Calculated properties

With BLYP, we obtain for Ca2Ga2SrZn2 (space group R-3m) (remark: doubtful) a near-Fermi-level density of states (DOS, window half-width ≈ 0.4 eV) of 0.433 states/eV per atom. Calculations on BeCu2GeS4 (space group C2) with DFT-PBEsol (remark: doubtful: it relaxed to a cell whose proportions differ from the given one's by over 8%) yield a CBM effective mass of 0.38 m_0. Experimentally, O2Pb (β, P42/mnm) has an optical gap of 1.7 eV. With vdW-DF, we obtain for O2Pb (space group I4/m) a theoretical band gap of 0.4 eV. With hybrid DFT (HSE06), we obtain for the (010) facet of Ag7Cu3 (space group Amm2) (6.0 Å film) a theoretical band gap of 0.0 eV.